First-principles data

compound & case & method & remark & result \\
\hline
Al(CH2CHCH2)I adsorbed on Al-terminated Ni2Al3(10-11) & - & r2SCAN+rVV10//rev-vdW-DF2 & the same calculation in rev-vdW-DF2 missed its lab check; some starts fell apart, so it may be short-lived & formation energy referenced to solid Al and gas-phase CH4, HI and H2 0.24 eV \\
SiH3SiH2SiH2 adsorbed on Co/Si-terminated CoSi(100) precovered with 3.4 CH2CHCH2 per nm² & 1.17 nm² cell & RPBE//rev-vdW-DF2 & the same calculation in rev-vdW-DF2 missed its lab check on clean surfaces; the layer rearranges into a higher form than its reference, and a lower one may exist & reaction energy of formation from gaseous SiH4 and gaseous H2 0.68 eV \\
interstitial H in amorphous In-W-Zn oxide (In:W:Zn = 3:1:2) & mean over 4 sites with 3 In around the hydroxyl's O, Fermi level at the conduction band minimum, against ½H2 & HSE06 & a learned potential made the glass; not checked against measurements; single trapped electrons weren't searched, and may be lower in hybrids & defect formation energy, q = +1 -0.47 eV \\
BH2 on B-precovered Mo(321) (16.2 B/nm²) & 1.11 nm² cell & optB88-vdW//rev-vdW-DF2 & the same calculation in rev-vdW-DF2 missed its lab check on clean surfaces; the search may have missed a lower arrangement of the layer & reaction energy of formation from gaseous BH3 and gaseous H2 -1.95 eV; weakening of adsorption relative to the clean surface (positive if weaker) 0.58 eV \\
Ge on Si's site near the interface of SiO2 on Si0.75Ge0.25(001) strained to Si & 5.5 Å into the amorphous SiO2 from interface 2, at a site bonded to 4 O, Fermi level at the VBM of Si0.75Ge0.25, against Ge and Si & HSE06 & one site in one model; not checked against measurements & formation energy (q = 0) 3.72 eV \\
an O vacancy in amorphous In-Si-Zn oxide (In:Si:Zn = 3:1:2) & mean over 3 sites with 2 In + 1 Zn around the O site, Fermi level at the conduction band minimum, against ½O2 & HSE06 & a learned potential made the glass; not checked against measurements; some of its traps are shallow in r2SCAN, and may ionise in a larger cell & defect formation energy, q = 0 3.05 eV \\
CF2C(O)CHC(CF3)O adsorbed on Al/Cu-terminated θ-CuAl2(101) & - & optB88-vdW//rev-vdW-DF2 & the same calculation in rev-vdW-DF2 missed its lab check & reaction energy of formation from gaseous H2O, CH4, HF and H2 7.38 eV \\
SiH2Cl_ad on the Si-terminated (112) facet of tetragonal WSi2 in the presence of 14.5 preadsorbed silicon atoms per nm² & 1.24 nm² cell & optB88-vdW//rev-vdW-DF2 & the same calculation in rev-vdW-DF2 missed its lab check on clean surfaces; the surface itself rearranges; the search may have missed a lower arrangement of the layer & E_f [SiH4(g)/HCl(g)/H2(g) reference] -2.20 eV; weakening of adsorption relative to the clean surface (positive if weaker) -0.44 eV \\